First-principles data

PtInSi (P4/nmm) by r2SCAN → bulk modulus K 134 GPa
Cr$_3$O$_8$ (Pnnm) by r2SCAN+U → bulk modulus K 34 GPa
CaMg$_8$Al$_4$ (I4/mmm) by r2SCAN → bulk modulus K 48 GPa
Y2AuSb4 (P-4m2) by r2SCAN+rVV10 → bulk modulus K 75 GPa
ErMgPd (P$\bar{6}$2m) by r2SCAN → bulk modulus K 80 GPa
ordered Mg$_{0.75}$Zn$_{0.25}$S (P$\bar{4}$3m) by r2SCAN → bulk modulus K 64 GPa
La2Mg12Ag7 (P-6) by r2SCAN → bulk modulus K 54 GPa
SrGa$_2$O$_4$ (I$\bar{4}$2d) by r2SCAN → bulk modulus K 104 GPa
YCu4Ga (F-43m) by r2SCAN → bulk modulus K 120 GPa
ZrRh$_3$B (Pm$\bar{3}$m) by r2SCAN → bulk modulus K 236 GPa
LaPdIn$_2$ (Cmcm) by r2SCAN → bulk modulus K 77 GPa
SmCuW$_2$O$_8$ (P$\bar{1}$) by r2SCAN → bulk modulus K 104 GPa
Nd$_5$As$_4$O$_{12}$Cl$_3$ (P2/c) by r2SCAN → bulk modulus K 74 GPa
LaMgZr$_2$ (P4mm) by r2SCAN → bulk modulus K 53 GPa
Sc$_2$MgZrO (P4/mmm) by r2SCAN → bulk modulus K 101 GPa
Ga$_4$VO$_8$ (C2/m) by r2SCAN+U → bulk modulus K 175 GPa
LiMnF$_4$ (P2$_1$/c) by r2SCAN+U → bulk modulus K 64 GPa
GdTa$_7$O$_{19}$ (P$\bar{6}$c2) by r2SCAN → bulk modulus K 202 GPa
ordered CaZr$_{0.5}$Ti$_{0.5}$N$_2$ (P2/m) by r2SCAN → bulk modulus K 182 GPa
BaMg$_2$(PO$_4$)$_2$ (R$\bar{3}$) by r2SCAN → bulk modulus K 77 GPa
MgZrRuRh (P4mm) by r2SCAN → bulk modulus K 151 GPa
GdPdIn (P$\bar{6}$2m) by r2SCAN → bulk modulus K 92 GPa
ScCuAu (I4mm) by r2SCAN → bulk modulus K 123 GPa
YPt5As (P4/mmm) by r2SCAN → bulk modulus K 192 GPa